{"formula": "substitutional Ir at a site 4.6 Å below the Pt(111) surface", "xc": "rev-vdW-DF2", "signed vertical distance of Ir above the clean slab's top atoms [Å]": -4.57, "Δr(Ir) relative to the lattice site [Å]": 0.00, "minimum Ir–Pt interatomic distance [Å]": 2.76, "net Bader charge of Ir [e]": 0.17, "Δr_max (host atoms) [Å]": 0.02}